We ran HSE06 ΔSCF on r2SCAN+rVV10 geometries on a C atom (in C16H41N4Nb; bonded to 3 H and C; one of 9 alike) of reacted Nb(NtBu)(NEt2)3 (turned into C16H41N4Nb (with H2 from the slab, on O)) on α-cristobalite SiO2(101) slab with single (Q3) silanols at a coverage of 4.9 nm⁻² (adsorbed at a surface density of 0.61 × 10¹⁴ per cm²) (remark: its lab check passed, but had no case like this; other products may be lower) and found that its C 1s BE (vs. E_vac of the adsorbate-free surface, one-point calibration to experiment) is 290.66 eV.